Computed values

r2SCAN meta-GGA gives Al<sub>3</sub>CdLiO<sub>12</sub>Si<sub>3</sub> [P-3, no. 147] a magnetic moment of 0.00 μB/atom.

r2SCAN+rVV10 gives Bi<sub>2</sub>C<sub>4</sub>KSe [P2/m, no. 10] a magnetic moment of 0.00 μB/atom.

r2SCAN+rVV10 predicts that HfPbS<sub>3</sub> [Pnma, no. 62] has a magnetic moment of 0.00 μB/atom.

r2SCAN meta-GGA predicts that Ni14CuZn5N4 [P4/m] has a magnetic moment of 0.00 μB/atom.